DFT results

PET-OMat-S (machine-learned potential) gives Ta₁₁NbCr₄ in No. 221 (uniaxially strained by -1% along [111]) an E(ε) − E(0) of 0.341 meV per atom and an axial stress under uniaxial loading (tensile positive) of -0.703 GPa.

AM05 gives iron diboride (FeB₂) in No. 191 (fixed AlB₂ cell) a magnetic moment per atom of 0.91 μB per atom.